DFT results

When YLaKRbO4 [P2/m] is calculated with WC, the hole effective mass m_h* harmonically averaged over directions is 1.157 m0 and the frequency of the highest optical mode at Γ in the computed cell is 480.4 1/cm.
When lithium hexafluorosilicate [P-31m] is calculated with optB86b-vdW (remark: doubtful), the hole effective mass m_h* harmonically averaged over directions is 6.640 m0.
We ran PBEsol+D3(BJ) on AlNO4 [P2_1] and found that its hole effective mass m_h* harmonically averaged over directions is 3.564 m0.
When CaSr2BaO4 [Cmmm] is calculated with DFT (r2SCAN) (remark: doubtful), the hole effective mass m_h* harmonically averaged over directions is 1.101 m0.
When GaAlNaLiS4 [I-4] is calculated with DFT (r2SCAN), the hole effective mass m_h* harmonically averaged over directions is 0.741 m0, the frequency of the highest optical mode at Γ in the computed cell is 446.7 1/cm and the formation energy referenced to the I-4 phases of LiNaAl2S4 and LiNaGa2S4 is 2.034 meV per atom.
We ran BEEF-vdW on LaFr3F6 [I4/m] (remark: doubtful) and found that its hole effective mass m_h* harmonically averaged over directions is 1.599 m0.
When GaInSe2I2 [Cm] is calculated with rVV10, the hole effective mass m_h* harmonically averaged over directions is 0.378 m0, the Voigt–Reuss–Hill shear modulus is 7.88 GPa, the Hill Young's modulus E_H is 20.69 GPa and the ν (Hill average) is 0.313.
When ZrMgNa2Se4 [P2/m] is calculated with vdW-DF-cx, the hole effective mass m_h* harmonically averaged over directions is 0.423 m0.
We ran vdW-DF-cx on BiSb3P4Se4 [P1] (remark: doubtful) and found that its hole effective mass m_h* harmonically averaged over directions is 0.631 m0.
When KAuCl2 [R-3m] is calculated with PBEsol+D3(BJ) (remark: doubtful: it relaxed to a cell whose proportions differ from the given one's by over 8%), the hole effective mass m_h* harmonically averaged over directions is 1.826 m0, the elastic stiffness constant C11 is 9.21 GPa, the elastic stiffness constant C12 is 13.78 GPa, the elastic stiffness constant C13 is 19.45 GPa and the elastic stiffness constant C33 is 40.59 GPa.
We ran r2SCAN+D3(BJ)-ATM on CaCdHf2O6 [Imm2] (remark: doubtful) and found that its hole effective mass m_h* harmonically averaged over directions is 1.077 m0.
When Al2Ga2As2PSb [P2] is calculated with r2SCAN+SOC, the hole effective mass m_h* harmonically averaged over directions is 0.177 m0 and the formation energy referenced to the Cmm2 phases of Ga2Al2As3Sb and Ga2Al2P3Sb is 2.777 meV per atom.
We ran TASK on HfSi2S6 [P-31m] and found that its hole effective mass m_h* harmonically averaged over directions is 0.820 m0.
We ran DFT (PBEsol) on Sr2BaS3 [Immm] and found that its hole effective mass m_h* harmonically averaged over directions is 0.521 m0, its Voigt–Reuss–Hill shear modulus is 30.77 GPa, its Hill Young's modulus E_H is 76.72 GPa, its ν (Hill average) is 0.247 and its longitudinal acoustic velocity (polycrystalline average) is 4.788 km/s.
When InKRb2I3Br [Pm] is calculated with DFT (r2SCAN) (remark: doubtful), the hole effective mass m_h* harmonically averaged over directions is 1.538 m0.
We ran DFT (r2SCAN) on NaK3O2 [P-4m2] (remark: doubtful: two programs disagree under PBEsol) and found that its hole effective mass m_h* harmonically averaged over directions is 4.181 m0.
We ran DFT (PBEsol) on ZrHfN2O [I4mm] (remark: doubtful) and found that its hole effective mass m_h* harmonically averaged over directions is 0.587 m0.
We ran r2SCAN+D3(BJ) on Ga5InTe3Se3 [Cm] and found that its hole effective mass m_h* harmonically averaged over directions is 0.421 m0.
We ran rVV10 on Mo2SSe2Te [R3m] and found that its hole effective mass m_h* harmonically averaged over directions is 0.981 m0, its Voigt–Reuss–Hill shear modulus is 31.51 GPa, its Hill Young's modulus E_H is 78.16 GPa, its elastic stiffness constant C11 is 159.8 GPa and its elastic stiffness constant C12 is 41.30 GPa.
We ran MVS on CaKSb [P4/nmm] (remark: doubtful) and found that its hole effective mass m_h* harmonically averaged over directions is 2.210 m0.
We ran DFT (PBEsol) on CdSrBaTeO6 [Cm] (remark: doubtful) and found that its hole effective mass m_h* harmonically averaged over directions is 2.025 m0.
We ran DFT (r2SCAN) on ZnBeTeS [Pm] (remark: doubtful) and found that its hole effective mass m_h* harmonically averaged over directions is 0.494 m0.
We ran DFT-LDA on YCN2F [Cmcm] and found that its hole effective mass m_h* harmonically averaged over directions is 0.835 m0, its Voigt–Reuss–Hill shear modulus is 59.02 GPa, its Hill Young's modulus E_H is 148.9 GPa, its ν (Hill average) is 0.262 and its longitudinal acoustic velocity (polycrystalline average) is 6.391 km/s.
When LaSO3Cl [P2_1/m] is calculated with DFT-LDA (remark: doubtful), the hole effective mass m_h* harmonically averaged over directions is 5.596 m0.
When AgYSe2 [P3m1] is calculated with rMGGAC, the hole effective mass m_h* harmonically averaged over directions is 0.835 m0.
When AgCaSCl [R-3m] is calculated with r2SCAN+D4, the hole effective mass m_h* harmonically averaged over directions is 1.034 m0.
We ran DFT (PBEsol) on Ag2Pb2SeTeF2 [P4mm] (remark: doubtful) and found that its hole effective mass m_h* harmonically averaged over directions is 0.324 m0.
When PbCd2SrTeSe3 [Pm] is calculated with r2SCAN+rVV10, the hole effective mass m_h* harmonically averaged over directions is 0.573 m0.
We ran r2SCAN+D3(BJ) on W2S3Te [Pm] and found that its hole effective mass m_h* harmonically averaged over directions is 0.841 m0.
We ran DFT (r2SCAN) on Be3MgSe4 [P-43m] and found that its hole effective mass m_h* harmonically averaged over directions is 0.457 m0, its Voigt–Reuss–Hill shear modulus is 37.81 GPa, its Hill Young's modulus E_H is 96.35 GPa, its frequency of the highest optical mode at Γ in the computed cell is 540.5 1/cm, its formation energy referenced to the F-43m phases of MgSe and BeSe is 73.26 meV per atom and its ν (Hill average) is 0.274.
When lanthanum lutetium oxide [P-6m2] is calculated with DFT (r2SCAN), the hole effective mass m_h* harmonically averaged over directions is 1.794 m0.
When BiRbKCsF6 [R3] is calculated with DFT (r2SCAN) (remark: doubtful), the hole effective mass m_h* harmonically averaged over directions is 3.236 m0.